{"compound": "gas-phase abstraction reaction of H atoms with InF3 to give InF2 and HF", "method": "PBE0-D3(BJ)//ωB97X-D3(BJ)", "H(products) − H(reactants) at 298 K [kJ mol⁻¹]": -143.3}
{"compound": "gas-phase reaction Al(MeCp) → Al + MeCp", "method": "RPBE//PBE0-D3(BJ)", "remark": "not checked against measurements", "298 K enthalpy of reaction [kJ mol⁻¹]": 339.7}
{"compound": "gas-phase reaction TeH(vinyl) → Te + C2H4", "method": "PBE0-D3(BJ)", "remark": "not checked against measurements; spin-orbit coupling is treated only roughly", "molar enthalpy of reaction, Δ_rH_m, at 298 K [kJ mol⁻¹]": 79.5, "entropy change of the reaction at 298 K and 1 bar [J/(mol K)]": 95}
{"compound": "the gas-phase reaction POF3 → PF3 + O", "method": "ωB97M-V//PBE0-D3(BJ)", "remark": "not checked against measurements", "298 K enthalpy of reaction [kJ mol⁻¹]": 531.1}
{"compound": "the gas-phase silylation Ir(acac)(CO)2 + Si2H6 → Ir(SiH3)(CO)2 + SiH3OC(CH3)(CHC(CH3)(O))", "system": "acac: acetylacetonate", "method": "PBE0-D3(BJ)//ωB97X-D3(BJ)", "remark": "not checked against measurements", "H(products) − H(reactants) at 298 K [kJ mol⁻¹]": 97.2}
{"compound": "gas-phase reaction CH2CHCHCCH2 → CH2CCHCCH + H2", "method": "r2SCAN+rVV10//PBE0-D3(BJ)", "remark": "not checked against measurements", "298 K enthalpy of reaction [kJ mol⁻¹]": 196.0}
{"compound": "vapor-phase conversion of RhCl(CO)2 and BH3 into RhH(CO)2 and BH2Cl by exchange of ligands", "method": "ωB97M-V//ωB97X-D3(BJ)", "remark": "not checked against measurements", "H(products) − H(reactants) at 298 K [kJ mol⁻¹]": -18.4, "ΔG_r at 1 bar and 100 °C [kJ mol⁻¹]": -26.9, "ΔG_r at 1 bar and 200 °C [kJ mol⁻¹]": -29.3, "ΔG_r at 1 bar and 300 °C [kJ mol⁻¹]": -31.7, "ΔG_r at 1 bar and 400 °C [kJ mol⁻¹]": -34.1}
{"compound": "gas-phase reaction ZnMe(iPr) → ZnHMe + propene", "method": "PBE0-D3(BJ)", "remark": "not checked against measurements", "molar enthalpy of reaction, Δ_rH_m, at 298 K [kJ mol⁻¹]": 91.7, "entropy change of the reaction at 298 K and 1 bar [J/(mol K)]": 144}
{"compound": "the gas-phase reaction SeH(NEtMe) → Se + HNEtMe", "method": "PBE0-D3(BJ)", "remark": "not checked against measurements", "molar enthalpy of reaction, Δ_rH_m, at 298 K [kJ mol⁻¹]": 130.3, "entropy change of the reaction at 298 K and 1 bar [J/(mol K)]": 131}
{"compound": "gas-phase reaction SiBr3CH3 → SiBr2CH3 + Br", "method": "rev-vdW-DF2//PBE0-D3(BJ)", "remark": "not checked against measurements", "298 K enthalpy of reaction [kJ mol⁻¹]": 367.2}
{"compound": "homogeneous gas reaction InCl3 + CH3 → InCl2 + CH3Cl (abstraction route)", "method": "ωB97M-V//ωB97X-D3(BJ)", "H(products) − H(reactants) at 298 K [kJ mol⁻¹]": 5.5, "ΔG_r at 1 bar and 100 °C [kJ mol⁻¹]": 0.0, "ΔG_r at 1 bar and 200 °C [kJ mol⁻¹]": -1.3, "ΔG_r at 1 bar and 300 °C [kJ mol⁻¹]": -2.3, "ΔG_r at 1 bar and 400 °C [kJ mol⁻¹]": -3.2}
{"compound": "gas-phase reaction Ru(C2H5)Cp(CO)2 → Ru(C2H5)(CO)2 + Cp", "method": "optB88-vdW//PBE0-D3(BJ)", "remark": "not checked against measurements", "298 K enthalpy of reaction [kJ mol⁻¹]": 367.1}
{"compound": "gas-phase reaction HF + cyclo[CH2SiH2CH2SiH2] → CH3SiH2CH2SiH2F", "system": "second reactant: a molecular model of a carbosilane ring of two Si; surface modeled: a low-k organosilicate", "method": "r2SCAN-D4//ωB97X-D3(BJ)", "remark": "not checked against measurements", "H(products) − H(reactants) at 298 K [kJ mol⁻¹]": -220.1}
{"compound": "gas-phase reaction SiH2I2 → SiHI2 + H", "method": "ωB97M-V//PBE0-D3(BJ)", "remark": "not checked against measurements", "298 K enthalpy of reaction [kJ mol⁻¹]": 365.1}
{"compound": "vapor-phase conversion of SiHCl3 and SiH(CH3)3 into SiH2Cl2 and SiCl(CH3)3 by exchange of ligands", "method": "PW6B95-D3(BJ)//ωB97X-D3(BJ)", "remark": "not checked against measurements", "H(products) − H(reactants) at 298 K [kJ mol⁻¹]": -20.0}
{"compound": "gas-phase reaction SeH(NiPr2) → SeH(NHiPr) + propene", "method": "ωB97M(2)//PBE0-D3(BJ)", "remark": "not checked against measurements", "molar enthalpy of reaction, Δ_rH_m, at 298 K [kJ mol⁻¹]": 69.7}
{"compound": "gas-phase reaction IrCl(CO)3 + CH3OH → Ir(CH3O)(CO)3 + HCl", "method": "ωB97M-V//ωB97X-D3(BJ)", "remark": "this method missed its lab check on transition metals' reaction enthalpies", "H(products) − H(reactants) at 298 K [kJ mol⁻¹]": 92.6, "ΔG_r at 1 bar and 100 °C [kJ mol⁻¹]": 97.8, "ΔG_r at 1 bar and 200 °C [kJ mol⁻¹]": 99.3, "ΔG_r at 1 bar and 300 °C [kJ mol⁻¹]": 100.6, "ΔG_r at 1 bar and 400 °C [kJ mol⁻¹]": 101.9}
{"compound": "the gas-phase reaction Ir(MeCp)(chd) → IrH(chd) + cyclo[C(CH2)CHCHCHCH]", "system": "chd: 1,3-cyclohexadiene", "method": "RPBE//PBE0-D3(BJ)", "remark": "not checked against measurements", "298 K enthalpy of reaction [kJ mol⁻¹]": 278.3}
{"compound": "gas-phase reaction SiH3Cl + H2O → SiH3(OH) + HCl", "method": "r2SCAN-D4//PBE0-D3(BJ)", "molar enthalpy of reaction, Δ_rH_m, at 298 K [kJ mol⁻¹]": 5.8}
{"compound": "the gas-phase oxidative addition RhCl(CO)2 + HI → RhHClI(CO)2", "method": "PW6B95-D3(BJ)//ωB97X-D3(BJ)", "remark": "the same calculation in ωB97M-V missed its lab check on transition metals' reaction enthalpies", "H(products) − H(reactants) at 298 K [kJ mol⁻¹]": -72.8}
{"compound": "gas-phase ligand exchange Cu(acac)2 + AlH(CH3)2 → CuH(acac) + Al(acac)(CH3)2", "system": "acac: acetylacetonate", "method": "PW6B95-D3(BJ)//ωB97X-D3(BJ)", "remark": "not checked against measurements", "H(products) − H(reactants) at 298 K [kJ mol⁻¹]": -109.0}
{"compound": "gas-phase reaction Zn(C2H5)I → Zn(C2H5) + I", "method": "r2SCAN+rVV10//PBE0-D3(BJ)", "remark": "not checked against measurements", "298 K enthalpy of reaction [kJ mol⁻¹]": 328.2}
{"compound": "the gas-phase reaction HfEt4 + HF → HfEt3F + C2H6", "method": "ωB97M-V//PBE0-D3(BJ)", "molar enthalpy of reaction, Δ_rH_m, at 298 K [kJ mol⁻¹]": -247.1, "Δ_rG (298 K, 1 bar) [kJ mol⁻¹]": -247, "Δ_rG (500 K, 1 bar) [kJ mol⁻¹]": -249, "Δ_rG (700 K, 1 bar) [kJ mol⁻¹]": -250}
{"compound": "gas-phase reaction InH2(NHMe) → InH3 + HN=CH2", "method": "r2SCAN-D4//PBE0-D3(BJ)", "remark": "not checked against measurements", "molar enthalpy of reaction, Δ_rH_m, at 298 K [kJ mol⁻¹]": 133.4}
{"compound": "the gas-phase reaction Hf(MeCp)2(CH3)2 + SiH3OH → Hf(OSiH3)(MeCp)2(CH3) + CH4", "system": "second reactant: a molecular model of a lone silanol, in its smallest model; surface modeled: silica", "method": "r2SCAN-D4//ωB97X-D3(BJ)", "remark": "not checked against measurements", "H(products) − H(reactants) at 298 K [kJ mol⁻¹]": -199.8}
{"compound": "gas-phase reaction La(OiPr)3 → La(OH)(OiPr)2 + propene", "method": "CCSD(T)//PBE0-D3(BJ)", "remark": "not checked against measurements", "molar enthalpy of reaction, Δ_rH_m, at 298 K [kJ mol⁻¹]": 63.1}
{"compound": "the gas-phase reaction Sc(N(CH3)2)3 → ScH(N(CH3)2)2 + CH3NCH2", "method": "ωB97M(2)//PBE0-D3(BJ)", "remark": "not checked against measurements", "298 K enthalpy of reaction [kJ mol⁻¹]": 194.3}
{"compound": "vapor-phase conversion of TiBr4 and Zn(C2H5)2 into Ti(C2H5)Br3 and Zn(C2H5)Br by exchange of ligands", "method": "PBE0-D3(BJ)//ωB97X-D3(BJ)", "remark": "not checked against measurements", "H(products) − H(reactants) at 298 K [kJ mol⁻¹]": -31.1}
{"compound": "gas-phase reaction CHCCHCHCHO → CHCCHCHCO + H", "method": "CCSD(T)//PBE0-D3(BJ)", "298 K enthalpy of reaction [kJ mol⁻¹]": 355.5}
{"compound": "gas-phase reaction H2O + cyclo[OSiH2OSiH2OSiH2] → HOSiH2OSiH2OSiH2OH", "system": "second reactant: a molecular model of a siloxane ring of three Si; surface modeled: silica", "method": "r2SCAN-D4//ωB97X-D3(BJ)", "remark": "not checked against measurements", "H(products) − H(reactants) at 298 K [kJ mol⁻¹]": -24.0}
{"compound": "addition reaction MoO2F2 + HCHO → Mo(HCOO)(OH)F2 in the gas phase", "method": "PBE0-D3(BJ)//ωB97X-D3(BJ)", "remark": "not checked against measurements", "H(products) − H(reactants) at 298 K [kJ mol⁻¹]": -32.1}
{"compound": "vapor-phase conversion of MoO2Br2 and Zn(C2H5)2 into MoO2(C2H5)Br and Zn(C2H5)Br by exchange of ligands", "method": "CCSD(T)//ωB97X-D3(BJ)", "remark": "not checked against measurements", "H(products) − H(reactants) at 298 K [kJ mol⁻¹]": -55.7}